{"compound": "Cr₂Ce₃N₆", "space_group": "I4/mmm", "method": "r²SCAN", "number of electrons in occupied 5d states per Ce atom": 1.6, "mean energy of the filled cerium 5d states measured from the Fermi level [eV]": -3.71, "number of electrons in occupied 4f states per Ce atom": 1.0, "mean energy of the filled cerium 4f states measured from the Fermi level [eV]": -1.54, "number of electrons in occupied 3d states per Cr atom": 4.3, "mean energy of the filled chromium 3d states measured from the Fermi level [eV]": -3.12}
{"compound": "ThAg₃Br₂Cl₆", "space_group": "C2/m", "method": "r2SCAN+rVV10", "number of electrons in occupied 4d states per Ag atom": 9.8, "mean energy of the filled silver 4d states measured from the Fermi level [eV]": -2.64, "number of electrons in occupied 6d states per Th atom": 2.0, "number of electrons in occupied 5f states per Th atom": 0.6, "mean energy of the filled thorium 5f states measured from the Fermi level [eV]": -2.38, "number of electrons in occupied 4p states per Br atom": 5.4}
{"compound": "RuCoMnGe", "space_group": "F4̄3m", "method": "r²SCAN", "number of electrons in occupied 4s states per Ge atom": 1.4, "mean energy of the filled germanium 4s states measured from the Fermi level [eV]": -10.19, "number of electrons in occupied 4p states per Ge atom": 3.1, "mean energy of the filled germanium 4p states measured from the Fermi level [eV]": -4.76}
{"compound": "Nb₄SbS₈", "space_group": "P6₃/mmc", "method": "r²SCAN", "number of electrons in occupied 4d states per Nb atom": 4.1, "number of electrons in occupied 5s states per Sb atom": 1.9, "mean energy of the filled antimony 5s states measured from the Fermi level [eV]": -8.78, "number of electrons in occupied 5p states per Sb atom": 2.2, "number of electrons in occupied 3p states per S atom": 4.4, "mean energy of the filled sulfur 3p states measured from the Fermi level [eV]": -3.72}
{"compound": "W₄InSe₈", "space_group": "F4̄3m", "method": "r²SCAN", "number of electrons in occupied 5s states per In atom": 1.0, "In 5s-band center vs. VBM (occupied states) [eV]": -7.10, "number of electrons in occupied 5p states per In atom": 1.6, "number of electrons in occupied 5d states per W atom": 5.0, "W 5d-band center vs. VBM (occupied states) [eV]": -2.69, "number of electrons in occupied 4p states per Se atom": 4.4}
{"compound": "LaCu7O12", "space_group": "Im-3", "method": "r²SCAN", "number of electrons in occupied 5d states per La atom": 1.1, "La 5d-band center vs. VBM (occupied states) [eV]": -3.42, "number of electrons in occupied 4f states per La atom": 0.2, "La 4f-band center vs. VBM (occupied states) [eV]": -2.20, "number of electrons in occupied 3d states per Cu atom": 9.0, "Cu 3d-band center vs. VBM (occupied states) [eV]": -3.35}
{"compound": "La4Bi2TeSe", "space_group": "P2/m", "method": "r2SCAN+rVV10", "number of electrons in occupied 5d states per La atom": 2.1, "number of electrons in occupied 4f states per La atom": 0.2, "mean energy of the filled lanthanum 4f states measured from the Fermi level [eV]": -1.91, "number of electrons in occupied 6s states per Bi atom": 1.6, "mean energy of the filled bismuth 6s states measured from the Fermi level [eV]": -10.82, "number of electrons in occupied 6p states per Bi atom": 3.7}
{"compound": "CsBiHgCl6", "space_group": "P312", "method": "r2SCAN+rVV10", "number of electrons in occupied 5p states per Cs atom": 6.0, "Cs 5p-band center vs. VBM (occupied states) [eV]": -6.09, "number of electrons in occupied 6s states per Bi atom": 2.0, "Bi 6s-band center vs. VBM (occupied states) [eV]": -8.59, "number of electrons in occupied 6p states per Bi atom": 1.8, "number of electrons in occupied 5d states per Hg atom": 10}
{"compound": "C₅H₃AgN₆", "space_group": "P2₁/c", "method": "r2SCAN+rVV10", "number of electrons in occupied 4d states per Ag atom": 9.8, "Ag 4d-band center vs. VBM (occupied states) [eV]": -2.21, "number of electrons in occupied 2p states per C atom": 2.4, "C 2p-band center vs. VBM (occupied states) [eV]": -6.24, "number of electrons in occupied 2p states per N atom": 3.3, "N 2p-band center vs. VBM (occupied states) [eV]": -4.95}
{"compound": "Mg4NiPtIn2", "space_group": "P-6m2", "method": "r²SCAN", "number of electrons in occupied 3d states per Ni atom": 9.0, "mean energy of the filled nickel 3d states measured from the Fermi level [eV]": -1.46, "number of electrons in occupied 5d states per Pt atom": 9.2, "mean energy of the filled platinum 5d states measured from the Fermi level [eV]": -3.55, "number of electrons in occupied 5s states per In atom": 1.5, "mean energy of the filled indium 5s states measured from the Fermi level [eV]": -5.85}
{"compound": "In₃Zr₄Sc₂C₃", "space_group": "C2/c", "method": "r²SCAN", "number of electrons in occupied 3d states per Sc atom": 1.7, "mean energy of the filled scandium 3d states measured from the Fermi level [eV]": -1.87, "number of electrons in occupied 4d states per Zr atom": 2.9, "mean energy of the filled zirconium 4d states measured from the Fermi level [eV]": -2.27, "number of electrons in occupied 5s states per In atom": 1.2, "mean energy of the filled indium 5s states measured from the Fermi level [eV]": -5.02}
{"compound": "AuAg₂Cu", "space_group": "I4/mmm", "method": "r²SCAN", "number of electrons in occupied 3d states per Cu atom": 9.8, "mean energy of the filled copper 3d states measured from the Fermi level [eV]": -2.50, "number of electrons in occupied 4d states per Ag atom": 9.9, "mean energy of the filled silver 4d states measured from the Fermi level [eV]": -4.81, "number of electrons in occupied 5d states per Au atom": 9.8, "mean energy of the filled gold 5d states measured from the Fermi level [eV]": -4.65}
{"compound": "MgRhIrGa", "space_group": "F-43m", "method": "r²SCAN", "number of electrons in occupied 4d states per Rh atom": 8.6, "mean energy of the filled rhodium 4d states measured from the Fermi level [eV]": -2.30, "number of electrons in occupied 5d states per Ir atom": 8.3, "mean energy of the filled iridium 5d states measured from the Fermi level [eV]": -2.44, "number of electrons in occupied 4s states per Ga atom": 1.2, "mean energy of the filled gallium 4s states measured from the Fermi level [eV]": -7.36}
{"compound": "Au₄ScLa", "space_group": "P4/mmm", "method": "r²SCAN", "number of electrons in occupied 5d states per La atom": 2.4, "mean energy of the filled lanthanum 5d states measured from the Fermi level [eV]": -2.84, "number of electrons in occupied 4f states per La atom": 0.2, "mean energy of the filled lanthanum 4f states measured from the Fermi level [eV]": -2.60, "number of electrons in occupied 3d states per Sc atom": 1.8, "mean energy of the filled scandium 3d states measured from the Fermi level [eV]": -2.70}
{"compound": "C8H12MgN2O8", "space_group": "P21/c", "method": "r2SCAN+rVV10", "number of electrons in occupied 2p states per N atom": 3.1, "N 2p-band center vs. VBM (occupied states) [eV]": -4.91, "number of electrons in occupied 1s states per H atom": 0.5, "H 1s-band center vs. VBM (occupied states) [eV]": -5.76, "number of electrons in occupied 2p states per C atom": 2.3, "C 2p-band center vs. VBM (occupied states) [eV]": -5.72}
{"compound": "Al₃In₄ZnBa₂", "space_group": "P4̄m2", "method": "r²SCAN", "number of electrons in occupied 5p states per In atom": 2.5, "mean energy of the filled indium 5p states measured from the Fermi level [eV]": -2.64, "number of electrons in occupied 3p states per Al atom": 2.4, "mean energy of the filled aluminum 3p states measured from the Fermi level [eV]": -2.85}
{"compound": "Mn₂YSrO₆", "space_group": "Pmn2₁", "method": "r2SCAN+U", "number of electrons in occupied 4d states per Y atom": 1.1, "mean energy of the filled yttrium 4d states measured from the Fermi level [eV]": -3.98, "number of electrons in occupied 3d states per Mn atom": 4.9, "mean energy of the filled manganese 3d states measured from the Fermi level [eV]": -4.56, "number of electrons in occupied 2p states per O atom": 5.0, "mean energy of the filled oxygen 2p states measured from the Fermi level [eV]": -3.61}
{"compound": "Al₅Ni₂", "space_group": "C2/c", "method": "r²SCAN", "number of electrons in occupied 3d states per Ni atom": 8.9, "mean energy of the filled nickel 3d states measured from the Fermi level [eV]": -2.89, "number of electrons in occupied 3p states per Al atom": 2.2, "mean energy of the filled aluminum 3p states measured from the Fermi level [eV]": -4.37}
{"compound": "AlSb2Te2BrCl4", "space_group": "C2/c", "method": "r2SCAN+rVV10", "number of electrons in occupied 3p states per Al atom": 1.5, "number of electrons in occupied 5s states per Sb atom": 1.9, "Sb 5s-band center vs. VBM (occupied states) [eV]": -8.44, "number of electrons in occupied 5p states per Sb atom": 2.6, "number of electrons in occupied 5s states per Te atom": 1.9, "Te 5s-band center vs. VBM (occupied states) [eV]": -10.86}
{"compound": "C₃H₅NO", "space_group": "P2₁/c", "method": "r2SCAN+rVV10", "number of electrons in occupied 2p states per C atom": 2.7, "C 2p-band center vs. VBM (occupied states) [eV]": -4.13, "number of electrons in occupied 1s states per H atom": 0.6, "H 1s-band center vs. VBM (occupied states) [eV]": -5.78, "number of electrons in occupied 2p states per O atom": 4.7, "O 2p-band center vs. VBM (occupied states) [eV]": -2.21}
{"compound": "Mo₂Ca₂SrRa₃O₁₂", "space_group": "P4̄m2", "method": "r²SCAN", "number of electrons in occupied 4d states per Mo atom": 3.3, "Mo 4d-band center vs. VBM (occupied states) [eV]": -3.85, "number of electrons in occupied 2p states per O atom": 5.1, "O 2p-band center vs. VBM (occupied states) [eV]": -1.72}
{"compound": "C5H7N3OS", "space_group": "P-1", "method": "r2SCAN+rVV10", "number of electrons in occupied 2p states per C atom": 2.5, "C 2p-band center vs. VBM (occupied states) [eV]": -5.29, "number of electrons in occupied 1s states per H atom": 0.6, "H 1s-band center vs. VBM (occupied states) [eV]": -5.32, "number of electrons in occupied 2p states per O atom": 4.7, "O 2p-band center vs. VBM (occupied states) [eV]": -3.41}
{"compound": "C₁₅H₁₈N₂O₃", "space_group": "P1̄", "method": "r2SCAN+rVV10", "number of electrons in occupied 2p states per N atom": 3.1, "N 2p-band center vs. VBM (occupied states) [eV]": -5.89}
{"compound": "ZnRhCoY₂", "space_group": "Imm2", "method": "r²SCAN", "number of electrons in occupied 4d states per Y atom": 2.2, "mean energy of the filled yttrium 4d states measured from the Fermi level [eV]": -2.17, "number of electrons in occupied 3d states per Co atom": 7.9, "mean energy of the filled cobalt 3d states measured from the Fermi level [eV]": -1.78, "number of electrons in occupied 4d states per Rh atom": 8.5, "mean energy of the filled rhodium 4d states measured from the Fermi level [eV]": -2.61}